Calculated properties

crystal; functional; shortest bond from adsorbate Mo to surface Mo [Å]; shortest interfacial C–Mo bond, adsorbate C to surface Mo [Å]; shortest interfacial H–Mo bond, adsorbate H to surface Mo [Å]; longest C-C bond length in the adsorbate [Å]; C–H bond distance in the adsorbate [Å]; longest intra-adsorbate Mo-C bond length [Å]
Mo(cyclo[CCHCHCHCH])/Mo(321); rev-vdW-DF2; 2.44; 2.15; 2.10; 1.55; 1.14; 2.50